crystal & symmetry & theory & result \\
\hline
Ge2 Mo1 Si2 W1 & P4mm & r²SCAN & lowest zone-centre optic mode frequency (negative when imaginary) 138.8 1/cm \\
cubic CdTe & - & BLYP & relative energy vs. the wurtzite polymorph -1.50 meV per atom \\